Calculated properties

the (10-10) trigonal Cu4PtCo surface (P-3m1) (6.7 Å slab) was studied in DFT-PBEsol, where its electronic DOS in a window of about ±0.2 eV centered on the Fermi energy equals 0.739 states/eV per atom, its degree of spin polarisation around EF equals -39.54 % and its maximum site-projected spin moment equals 1.715 μB.